Within r²SCAN+rVV10, the 8-formula-unit anatase TiO2 cell containing 1 Pb_Ti and 2 F_O (lowest arrangement found, stress-free) (remark: this method missed its lab check; these methods wrongly put other TiO2 phases below rutile) is found to have an energy with the rutile phase taken as zero of -123.2 meV per formula unit.